Calculated properties

gaseous TaF4(OSiMe3), name: tetrafluoro(trimethylsiloxo)tantalum | ωB97M-V//ωB97X-D3(BJ) | Ta 5d share of the extra electron's orbital in the relaxed anion: 63 % | Ta 6s share of the extra electron's orbital in the relaxed anion: 14 % | F 2p share of the extra electron's orbital in the relaxed anion: 9 % | O 2p share of the extra electron's orbital in the relaxed anion: 4 % | share of the extra electron's orbital in the relaxed anion that lies outside the free atoms' occupied shells: 7 % | root-mean-square radius of the extra electron's orbital in the relaxed anion: 1.6 Å
gaseous Ta(NtBu)(NEtMe)3, name: (tert-butylimido)tris(ethylmethylamido)tantalum (TBTEMT) | ωB97M-V//ωB97X-D3(BJ) (remark: the ion is at best metastable) | Ta 5d share of the extra electron's orbital in the relaxed anion: 72 % | Ta 6s share of the extra electron's orbital in the relaxed anion: 9 % | N 2p share of the extra electron's orbital in the relaxed anion: 7 % | root-mean-square radius of the extra electron's orbital in the relaxed anion: 1.8 Å